Computed values

Crystal, System, Method, Result
third transition state in the aqueous cleavage of the Si-Ge bond of Si(OSiH3)2(GeH3)-GeH3 (a cluster model of SiGe under its native oxide) by HF2⁻, "3 further explicit waters, etchant at 1 mol/L, associative path; at this point: H transfer", ωB97M-V/SMD//B3LYP-D4, intrinsic atomic orbital charge on the central Si 1.60 e; intrinsic atomic orbital charge on the leaving Ge -0.17 e
third transition state in the aqueous cleavage of the Si-Si bond of Si(OH)3-SiH3 (a cluster model of silicon) by OH⁻, "6 further explicit waters, etchant at 1 mol/L, associative path; at this point: H transfer", ωB97M-V/SMD//B3LYP-D4, intrinsic atomic orbital charge on the central Si 1.90 e; intrinsic atomic orbital charge on the leaving Si -0.08 e
the intermediate in the aqueous cleavage of the Si-Si bond of SiH2(OH)-SiH(SiH3)2 (a cluster model of silicon) by OH⁻, "3 further explicit waters, etchant at 1 mol/L, direct path with no adduct; at this point: with the bond broken and a new group on the center", ωB97M-V/SMD//B3LYP-D4, intrinsic atomic orbital charge on the central Si 1.37 e; intrinsic atomic orbital charge on the leaving Si -0.41 e
third transition state in the aqueous oxidation of the Si-Sb bond of SiH2(OH)-SbH2 (a cluster model of antimony-doped silicon) by H2O2, "3 further explicit waters, etchant at 1 mol/L, multistep oxidation; at this point: Sb-O forms, O-O breaks and H transfer", ωB97M-V/SMD//B3LYP-D4, intrinsic atomic orbital charge on the central Si 1.38 e; intrinsic atomic orbital charge on the leaving Sb -0.43 e
third transition state in the aqueous cleavage of the Si-H bond of Si(SiH3)(OH)2-H (a cluster model of silicon) by OH⁻, "3 further explicit waters, etchant at 1 mol/L, associative path; at this point: H transfer", ωB97M-V/SMD//B3LYP-D4, intrinsic atomic orbital charge on the central Si 1.50 e; intrinsic atomic orbital charge on the leaving H -0.45 e
the third intermediate in the aqueous cleavage of the Si-Ge bond of SiH2F-GeH3 (a cluster model of SiGe) by HF2⁻, "3 further explicit waters, etchant at 1 mol/L, associative path; at this point: with the bond broken and a new group on the center", ωB97M-V/SMD//B3LYP-D4, intrinsic atomic orbital charge on the central Si 1.49 e; intrinsic atomic orbital charge on the leaving Ge -0.38 e
fourth intermediate in the aqueous cleavage of the Si-Sn bond of SiF3-SnH3 (a cluster model of SiGeSn) by OH⁻, "3 further explicit waters, etchant at 1 mol/L, associative path; at this point: with the bond broken and a new group on the center", ωB97M-V/SMD//B3LYP-D4, intrinsic atomic orbital charge on the central Si 2.00 e; intrinsic atomic orbital charge on the leaving Sn -0.11 e
"fourth transition state in the aqueous cleavage of the Si-Si bond of SiH-Si at a corner of a ten-atom cage cut from silicon and capped with H, as on a (111) face (a cluster model of silicon) by F⁻", "3 further explicit waters, etchant at 1 mol/L, associative path; at this point: H transfer", ωB97M-V/SMD//B3LYP-D4, intrinsic atomic orbital charge on the central Si 0.78 e; intrinsic atomic orbital charge on the leaving Si -0.07 e
second transition state in the aqueous cleavage of the Si-Si bond of Si(GeH3)(SiH3)(OH)-SiH3 (a cluster model of SiGe) by water, "3 further explicit waters, in pure water, direct path with no adduct; at this point: H transfer", ωB97M-V/SMD//B3LYP-D4, intrinsic atomic orbital charge on the central Si 1.10 e; intrinsic atomic orbital charge on the leaving Si -0.06 e
second intermediate in the aqueous cleavage of the Si-Ge bond of Si(OH)3-GeH3 (a cluster model of SiGe) by F⁻, "3 further explicit waters, etchant at 1 mol/L, associative path; at this point: with the bond broken and a new group on the center", ωB97M-V/SMD//B3LYP-D4, intrinsic atomic orbital charge on the central Si 1.99 e; intrinsic atomic orbital charge on the leaving Ge -0.38 e; Si-F Wiberg bond order (new bond) 0.62
second intermediate in the aqueous cleavage of the Si-Si bond of SiH2(OH)-SiF3 (a cluster model of silicon) by HF2⁻, "3 further explicit waters, etchant at 1 mol/L, associative path; at this point: with the bond broken and a new group on the center", ωB97M-V/SMD//B3LYP-D4, intrinsic atomic orbital charge on the central Si 1.45 e; intrinsic atomic orbital charge on the leaving Si 0.96 e; Si-F Wiberg bond order (new bond) 0.60
"third transition state in the aqueous cleavage of the Si-Si bond of SiH(OH)-Si on an edge of a ten-atom cage cut from silicon and capped with H, as on a (100) face (a cluster model of silicon) by F⁻", "3 further explicit waters, etchant at 1 mol/L, associative path; at this point: H transfer", ωB97M-V/SMD//B3LYP-D4, intrinsic atomic orbital charge on the central Si 1.29 e; intrinsic atomic orbital charge on the leaving Si -0.20 e